Calculated properties

Formula; Space group; Case; Theory; Result
C12H10MgO5S; C2/c; -; r²SCAN+rVV10; "layer spacing in the crystal 9.28 Å; shortest contact between layers 1.72 Å"
NiNb4S8; P63/mmc; -; r²SCAN; net moment 0.13 μB per atom
CaNi2O4; P2/c; neutral vacancy on the nickel sublattice (V_Ni), 4g (0.24, 0.5, 0.99), nickel-rich growth; r²SCAN+U; defect formation energy 4.20 eV
SrSc3(BO3)4(01-12) surface; R32; terminated by half a layer of O, with ScB, half a layer of O and O beneath; r²SCAN; tensile surface stress averaged over directions 0.7 N/m